{"compound": "amorphous gallium-zinc oxide (5:1 Ga:Zn)", "system": "O atom (neighbours Ga at 1.81 Å (which has 4 O), Zn at 1.88 Å (3 O), Zn at 1.96 Å (4 O)), quenched, defect-free, sample ID 6, 1 eV broadening applied, energy calibrant: measured ZnO peak", "method": "r2SCAN with a full core hole", "remark": "not checked against measurements; a learned potential made the glass", "O K-edge absorption intensity at the top of peak 1 of 4 (as a cross section) [Mb]": 0.93, "absolute height of the 2nd of 4 peaks in the oxygen K-edge absorption spectrum [Mb]": 1.13, "O K-edge absorption cross section at the 3rd of 4 peaks [Mb]": 0.69, "O K-edge XAS intensity at the top of peak 4 of 4 (as a cross section) [Mb]": 0.38}
{"compound": "monoclinic HfO2", "space_group": "No. 14", "system": "scandium–lithium defect pair (Sc_Hf–Li_i), charge 0, atom: O with 2 Hf at 2.05 to 2.12 Å, 1 Li at 2.09 Å and 1 Sc at 2.12 Å, 2.1 Å from the defect", "method": "r2SCAN", "ground-state partial charge on oxygen from Bader analysis [e]": -1.33, "change in O Bader charge relative to the perfect crystal [e]": -0.04}